Simulation summary

## GaN, Mg_Ga–Mn_Ga pair, charge -1, spin 2, about Cs symmetry, nucleus: Ga with 4 N at 1.92 to 1.96 Å, 3.21 Å from the atom with the most spin, mean of 2 alike
HSE06 results
remark: the isotropic part lacks core polarization
isotropic hf interaction constant a of ⁶⁹Ga: 10.4 MHz
⁶⁹Ga anisotropic hyperfine parameter b (A∥ = a + 2b): 0.72 MHz